r2SCAN on r2SCAN+rVV10 geometries predicts that intact adsorbed MeSO3H on dried non-crystalline SiO₂ with strained, surface-exposed Si and free OH at an areal density of 1.4 nm⁻² (coverage 0.69 per nm²) (remark: one small patch, and a learned potential made the glass; the surface is metastable, as it has a lower form; at best metastable, as a reacted form is lower) has an adsorbate-induced vacuum level shift relative to the adsorbate-free surface of -0.30 eV. r2SCAN on r2SCAN+rVV10 geometries gives intact adsorbed imidazole on amorphous Al2O3 with 7.2 OH per nm² (coverage 0.90 per nm²) (remark: one small patch, and a learned potential made the glass; the surface is metastable, as it has a lower form) an adsorbate-induced vacuum level shift relative to the adsorbate-free surface of -1.28 eV. r2SCAN on r2SCAN+rVV10 geometries gives reacted HfBr4 (split into Br3Hf (on Hf and O) and Br (on Hf)) on hydroxylated monoclinic HfO2(-111), with 2.3 terminal OH and 2.3 bridging OH per nm² (coverage 0.76 per nm²) (remark: other products may be lower) an adsorbate-induced vacuum level shift relative to the adsorbate-free surface of 0.93 eV. r2SCAN on r2SCAN+rVV10 geometries predicts that reacted COS (inserted into a surface Si-Si bond) on Si(100)-(2×1):H with H–Si–Si–H dimers (coverage 0.85 per nm²) (remark: other products may be lower) has an adsorbate-induced vacuum level shift relative to the adsorbate-free surface of 0.64 eV.